We ran MACE-MPA-0 (machine-learned potential) on Mg4Zn2GeO8 (space group I4/mmm) and found that its bulk modulus is 136 GPa. We ran MACE-MPA-0 (machine-learned potential) on Nb₃VAu₄Al₄ (space group C2/m) and found that its bulk modulus is 145 GPa. When HfPd₂Ag (space group I4/mmm) is calculated with DFT (PBEsol), the bulk modulus is 180 GPa. We ran DFT (PBEsol) on MgScAuCu (space group F-43m) and found that its bulk modulus is 99 GPa.